First-principles data

compound, space group, case, theory, remark, total spin moment ms of the cell [μB], largest atomic spin magnetic moment [μB]
trigonal caesium antimony bromide, "P3̄m1, #164", "Pb substitutional on Sb (Pb_Sb), 1 in every 4 substituted", PBE, "doubtful: the moment doesn't fit the electron count, so bands are partly filled on this k-mesh", 0.555, 0.046
ferroelectric lithium metatantalate, "R3c, #161", "Ti substitutional on Ta (Ti_Ta), 1 in every 8 substituted", PBE, doubtful, 1, 0.143